Calculated properties

PtPd<sub>2</sub>Al (No. 140), substitutional manganese impurity at the platinum site (Mn<sub>Pt</sub>), 1 out of 8 by DFT-PBEsol => substitutional energy 0.6 eV
Zr5Ge3N (P63/mcm) by PET-MAD-S 1.6 (machine-learned potential) => second-order elastic constant C<sub>44</sub> 68.57 GPa, ν<sub>VRH</sub> 0.250
HfZrAuAg (P4mm), (110) surface, 7.3 Å film by r2SCAN+SOC => surface energy 1.7 J/m²
ferrous pyrophosphate (Fe<sub>2</sub>P<sub>2</sub>O<sub>7</sub>) (No. 12), (010) slab, 12.0 Å thick film by optB88-vdW (remark: doubtful: it includes the strain energy of another functional's geometry) => surface energy 0.7 J/m²
Sn<sub>2</sub>Pt<sub>2</sub>SSe<sub>7</sub> (No. 1), neutral platinum vacancy (V<sub>Pt</sub>) (next to 6 Se), 36 atoms/cell by r2SCAN+rVV10 => average displacement of first-nearest-neighbor atoms away from the defect site -0.131 Å, displacement d<sub>max</sub> of the most displaced host atom 0.596 Å
Sr<sub>2</sub>Pt<sub>4</sub>Ga<sub>3</sub>Bi (No. 21), substitutional tin impurity at the gallium site (Sn<sub>Ga</sub>) (4-fold site), 1 out of 9 by DFT-PBEsol => substitutional energy 0.0 eV
BaZnAl<sub>3</sub> (No. 119) by DFT (LDA) => electronic DOS in a window of about ±0.2 eV centered on the Fermi energy 0.356 states/eV per atom
La<sub>2</sub>Ag<sub>2</sub>O<sub>5</sub> (No. 12) by DFT (r2SCAN) => electronic DOS in a window of about ±0.2 eV centered on the Fermi energy 0.265 states/eV per atom
Mg2Co4As3P (Amm2) by DFT-PBEsol => excess enthalpy over a mechanical mixture of I4/mmm MgCo<sub>2</sub>P<sub>2</sub> and I4/mmm MgCo<sub>2</sub>As<sub>2</sub> 7.463 meV atom⁻¹, ν<sub>VRH</sub> 0.365, polycrystalline longitudinal elastic wave velocity v<sub>l</sub> 5.298 km/s, polycrystalline transverse sound velocity 2.441 km/s, Debye temperature (elastic) 338.0 K
CaLa<sub>5</sub>Au<sub>6</sub> (No. 12), neutral calcium self-interstitial (Ca<sub>i</sub>), 24-atom supercell, referenced to the pure elements by r2SCAN+SOC (remark: doubtful: it includes the strain energy of another functional's geometry) => formation enthalpy 1.8 eV
ThMn<sub>12</sub> (No. 139), substitutional iron impurity at the manganese site (Fe<sub>Mn</sub>) (14-fold site), 1 out of 24 by DFT-PBEsol (remark: doubtful) => a 8.314 Å, lattice constant c 4.513 Å
Pb7SSe4Te2 (C2/m), neutral Li interstitial, 42-atom cell, from the pure elements by MACE-MPA-0 (machine-learned potential) => formation enthalpy -0.9 eV
TaSSe, neutral sulfur vacancy (V<sub>S</sub>) in a sheet, 36-atom supercell, referenced to the pure elements by PET-MAD-S 1.6 (machine-learned potential) => formation enthalpy 3.0 eV
Al<sub>2</sub>PBi (No. 122) by MS-PBEl => harmonic mean of the directional hole effective masses 0.256 m₀
MnFe<sub>2</sub>Pd<sub>4</sub>Ni<sub>5</sub> (No. 99), neutral nickel on the iron site (Ni<sub>Fe</sub>) (next to 4 Ni and 8 Pd), 48 atoms/cell by DFT (r2SCAN) => electronic DOS in a window of about ±0.4 eV centered on the Fermi energy 0.631 states/eV per atom, spin polarization near E<sub>F</sub> -53.78 %, total spin magnetic moment of the cell 59.47 μB, maximum site-projected spin moment 3.891 μB
Pt<sub>5</sub>Ag(110) surface (No. 123), 7.8 Å thick film by DFT-PBEsol (remark: doubtful) => electronic DOS in a window of about ±0.2 eV centered on the Fermi energy 1.487 states/eV per atom